compound; space group; theory; ⟨V_Bader⟩(Ni) [Å³]; ⟨V_Bader⟩(Cu) [Å³]; ⟨V_Bader⟩(Ga) [Å³]
intermetallic Ni12CuGa3; P4/mmm, No. 123; DFT-r2SCAN; 11.0; 10.6; 10.9